Simulation summary

RPBE+D3 run on Te-I, (0001) slab, d_slab = 6.0 Å (remark: doubtful: it includes the strain energy of another functional's geometry) finished: γ_surf = 0.3 J/m²
PET-MAD-S 1.6 (machine-learned potential) run on Pb3S2Se (No. 164), (11-20) slab, d_slab = 4.2 Å finished: γ_surf = 0.2 J/m²
PBEsol run on CuO (No. 131), (101) slab, d_slab = 10.1 Å finished: γ_surf = 0.8 J/m²
rigid-ion Morse (force field) run on GeZrO4 (No. 65), (100) slab, d_slab = 6.6 Å finished: γ_surf = 2.2 J/m²
LDA run on Cr2Nb2CN (No. 99), (110) slab, d_slab = 8.6 Å (remark: doubtful: it includes the strain energy of another functional's geometry) finished: γ_surf = 2.3 J/m²
PBE run on CuTa (No. 166), (10-10) slab, d_slab = 4.0 Å finished: γ_surf = 1.9 J/m²
PBE run on orthorhombic NiGe, (010) slab, d_slab = 5.1 Å finished: γ_surf = 1.4 J/m²
PBE+D3(BJ) run on Mg3ZnO4 (C2/m), (010) surface, 4.5 Å film (remark: doubtful: it includes the strain energy of another functional's geometry) finished: γ_surf = 2.5 J/m²
r2SCAN run on Sn4As3 (No. 166), (10-11) slab, d_slab = 10.7 Å (remark: doubtful: it includes the strain energy of another functional's geometry) finished: γ_surf = 0.5 J/m²
PBE run on Pd3Rb2Se4 (No. 70), (010) slab, d_slab = 5.7 Å finished: γ_surf = 0.6 J/m²
r2SCAN run on MgS (No. 186), (10-10) slab, d_slab = 10.4 Å (remark: doubtful: it includes the strain energy of another functional's geometry) finished: γ_surf = 0.8 J/m²
MACE-MPA-0 (machine-learned potential) run on NbW (Cmme), (010) surface, 9.1 Å film finished: γ_surf = 2.7 J/m²
PBEsol run on RhRu (No. 166), (11-20) slab, d_slab = 5.3 Å finished: γ_surf = 3.1 J/m²
PBEsol run on matlockite-type BaFI, (100) slab, d_slab = 9.2 Å finished: γ_surf = 0.4 J/m²
MACE-MPA-0+D3(BJ) (machine-learned potential) run on ordered MgSe0.25Te0.75 (No. 156), (11-20) slab, d_slab = 4.5 Å finished: γ_surf = 0.4 J/m²
revTPSS run on MgO (Fm-3m), (110) surface, 10.5 Å film finished: γ_surf = 2.4 J/m²; vs expt.: MgO (Fm-3m): mean surface energy = 1.15 J/m² (surface enthalpy, heat of solution)